First-principles data

Formula; Symmetry; Case; Theory; Remark; Result
CsAuCl3; Pm-3m; r2SCAN structure; LAK; without dispersion, so weakly bound layers or chains may lie too far apart; ρ₀λ product (constant mean free path approximation) 30.7 ×10⁻¹⁶ Ω m²
hcp Pb; P63/mmc; -; r2SCAN with spin–orbit coupling; "not checked against measurements; the phonons aren't converged; the lattice has imaginary phonons at 295 K in one or more functionals"; "(ρ₀λ)_a, constant mean free path 9.28 ×10⁻¹⁶ Ω m²; ρ₀λ product along c (constant mean free path approximation) 9.10 ×10⁻¹⁶ Ω m²; ρλ averaged over directions at constant λ 9.22 ×10⁻¹⁶ Ω m²"